{"compound": "Sr2NiAu3Zn4", "space_group": "Amm2", "method": "MACE-MPA-0 (machine-learned potential)", "formation energy [eV per atom]": -0.44}
{"compound": "monoclinic Si₃GeC₆", "space_group": "Cm, no. 8", "method": "vdW-DF-cx", "calculated band gap [eV]": 0.67}
{"compound": "rhombohedral LaAuGe₂", "space_group": "R3̄m, no. 166", "method": "HSE12s", "remark": "without LO-TO splitting", "highest zone-center phonon [cm⁻¹]": 185}
{"compound": "tetragonal Ba₂PbSrO₄", "space_group": "P4/mmm, no. 123", "method": "WC", "bulk modulus [GPa]": 87}
{"compound": "cubic Li₆NO₅I", "space_group": "F4̄3m, no. 216", "method": "DFT (PBEsol)", "calculated smallest direct gap [eV]": 4.289}
{"compound": "tetragonal LaFeGe₃", "space_group": "I4mm, no. 107", "system": "(001) in-plane biaxial strain of -1.5%", "method": "DFT (PBEsol)", "lowest optical phonon at the zone centre (negative if imaginary) [cm⁻¹]": 108.1}
{"compound": "NiAgBi4", "space_group": "P4/mmm", "method": "MACE-MPA-0 (machine-learned potential)", "remark": "without LO-TO splitting", "highest zone-center phonon [cm⁻¹]": 105}
{"compound": "tetragonal CoSn₂", "space_group": "I4/mcm, no. 140", "system": "+1.2% uniaxial deformation along [100]", "method": "LDA (VWN)", "calculated band gap [eV]": 0.00}
{"compound": "rhombohedral Ca₂BiSbO₆", "space_group": "R3̄, no. 148", "system": "in the Ba₂BiSbO₆ lattice", "method": "HSE06 hybrid DFT", "lowest optical phonon at the zone centre (negative if imaginary) [cm⁻¹]": 58.67}
{"compound": "trigonal VSn₂S₂Se₄", "space_group": "P3m1, no. 156", "method": "HSE06 hybrid DFT", "calculated band gap [eV]": 0.00}
{"compound": "tetragonal ZnIn₂Se₄", "space_group": "P4̄2m, no. 111", "system": "+2% (001) biaxial strain, out-of-plane dimension fixed", "method": "DFT (PBEsol)", "lowest optical phonon at the zone centre (negative if imaginary) [cm⁻¹]": 55.06}
{"compound": "tetragonal MgRu₂Al₃", "space_group": "P4/mmm, no. 123", "method": "DFT (PBEsol)", "density of states within about 0.2 eV of the Fermi level [states/eV per atom]": 0.236, "shear modulus (Hill average) [GPa]": 88.08, "Young's modulus (Hill average) [GPa]": 213.8, "elastic constant C11 [GPa]": 283.3, "elastic constant C12 [GPa]": 90.29, "elastic constant C13 [GPa]": 81.55}